Calculated properties

tetragonal Li$_2$HfZrPt$_2$Ga$_2$ in P$\bar{4}$m2, No. 115 by DFT (r2SCAN) -> density-of-states mass of conduction electrons 3.4 mₑ, effective density of states in the conduction band at 300 K 1.6e+20 cm^-3, E$_{CB2}$ − E$_{CB1}$ 0.00 eV, hole mass 0.74 mₑ, m$_h$* (DOS) 4.9 mₑ, effective valence band density of states (300 K) 2.7e+20 cm^-3
tetragonal MgGaAlTe$_4$ in I$\bar{4}$, No. 82 by r2SCAN+rVV10 -> density-of-states mass of conduction electrons 0.48 mₑ, effective density of states in the conduction band at 300 K 8.4e+18 cm^-3, E$_{CB2}$ − E$_{CB1}$ 0.72 eV, hole mass 0.85 mₑ, m$_h$* (DOS) 2.4 mₑ, effective valence band density of states (300 K) 9.5e+19 cm^-3
rhombohedral Na$_3$LiPb$_3$O$_8$ in R$\bar{3}$m, No. 166 by DFT (r2SCAN) -> density-of-states mass of conduction electrons 0.33 mₑ, effective density of states in the conduction band at 300 K 4.8e+18 cm^-3, E$_{CB2}$ − E$_{CB1}$ 2.05 eV, hole mass 8.8 mₑ, m$_h$* (DOS) 13 mₑ, effective valence band density of states (300 K) 1.2e+21 cm^-3
C22H12S in P21 by r2SCAN+rVV10 -> density-of-states mass of conduction electrons 5.8 mₑ, effective density of states in the conduction band at 300 K 3.5e+20 cm^-3, E$_{CB2}$ − E$_{CB1}$ 0.00 eV, hole mass 25 mₑ, m$_h$* (DOS) 17 mₑ, effective valence band density of states (300 K) 1.8e+21 cm^-3
monoclinic Rb2BaUSe4 in P2/m by r2SCAN+rVV10 -> density-of-states mass of conduction electrons 2.4 mₑ, effective density of states in the conduction band at 300 K 9.6e+19 cm^-3, ΔE to next CB (same spin) 0.21 eV, spin splitting between the conduction band edges 0.99 eV, hole mass 2.2 mₑ, m$_h$* (DOS) 2.5 mₑ
monoclinic Rb$_3$PuCl$_6$ in P2$_1$/c, No. 14 by r2SCAN+rVV10 -> density-of-states mass of conduction electrons 24 mₑ, effective density of states in the conduction band at 300 K 2.9e+21 cm^-3, ΔE to next CB (same spin) 0.00 eV, spin splitting between the conduction band edges 1.63 eV, m$_h$* (DOS) 23 mₑ, effective valence band density of states (300 K) 2.8e+21 cm^-3
Cs2RbK2ReO6 in C2/m by DFT (r2SCAN) -> density-of-states mass of conduction electrons 0.96 mₑ, effective density of states in the conduction band at 300 K 2.4e+19 cm^-3, E$_{CB2}$ − E$_{CB1}$ 0.40 eV, hole mass 8.8 mₑ, m$_h$* (DOS) 19 mₑ, effective valence band density of states (300 K) 2e+21 cm^-3
monoclinic Rb$_3$Sr$_2$PaS$_6$ in C2/m, No. 12 by r2SCAN+rVV10 -> density-of-states mass of conduction electrons 21 mₑ, effective density of states in the conduction band at 300 K 2.5e+21 cm^-3, E$_{CB2}$ − E$_{CB1}$ 0.17 eV, hole mass 3.0 mₑ, m$_h$* (DOS) 6.9 mₑ, effective valence band density of states (300 K) 4.6e+20 cm^-3
orthorhombic KLi$_2$CrH$_6$ in Pnnm, No. 58 by DFT (r2SCAN) -> density-of-states mass of conduction electrons 4.2 mₑ, effective density of states in the conduction band at 300 K 2.2e+20 cm^-3, ΔE to next CB (same spin) 0.00 eV, hole mass 1.9 mₑ, m$_h$* (DOS) 1.5 mₑ, effective valence band density of states (300 K) 4.6e+19 cm^-3
orthorhombic Li$_4$IBr$_2$Cl in Pmn2$_1$, No. 31 by r2SCAN+rVV10 -> density-of-states mass of conduction electrons 0.41 mₑ, effective density of states in the conduction band at 300 K 6.6e+18 cm^-3, E$_{CB2}$ − E$_{CB1}$ 1.23 eV, hole mass 5.1 mₑ, m$_h$* (DOS) 9.7 mₑ, effective valence band density of states (300 K) 7.6e+20 cm^-3
monoclinic C$_9$H$_8$N$_2$ in Pc, No. 7 by r2SCAN+rVV10 -> density-of-states mass of conduction electrons 8.1 mₑ, effective density of states in the conduction band at 300 K 5.8e+20 cm^-3, E$_{CB2}$ − E$_{CB1}$ 0.00 eV, hole mass 7.0 mₑ, m$_h$* (DOS) 6.0 mₑ, effective valence band density of states (300 K) 3.7e+20 cm^-3
monoclinic C$_9$H$_{13}$Cl$_2$NO$_2$ in P2$_1$, No. 4 by r2SCAN+rVV10 -> density-of-states mass of conduction electrons 6.9 mₑ, effective density of states in the conduction band at 300 K 4.6e+20 cm^-3, E$_{CB2}$ − E$_{CB1}$ 0.01 eV, hole mass 16 mₑ, m$_h$* (DOS) 15 mₑ, effective valence band density of states (300 K) 1.4e+21 cm^-3